First-principles data

formula; symmetry; method; lattice constant a [Å]; lattice constant b [Å]; lattice constant c [Å]; density [g/cm³]; mean distance to the nearest neighbour [Å]; β of the conventional cell [°]
MgZnGe2O6; Cm; r²SCAN; 12.03; 2.977; 6.270; 5.109; 1.825; 106.6